{"compound": "TiTaNbRu3", "space_group": "P4mm, #99", "system": "(110) face, 4.3 Å slab", "method": "PBEsol", "electronic DOS in a window of about ±0.2 eV centered on the Fermi energy [states/eV per atom]": 0.809}
{"compound": "Ca4AuZn", "space_group": "P4/mmm, #123", "system": "(110) face, 10.3 Å slab", "method": "rev-vdW-DF2", "remark": "doubtful", "electronic DOS in a window of about ±0.2 eV centered on the Fermi energy [states/eV per atom]": 1.032}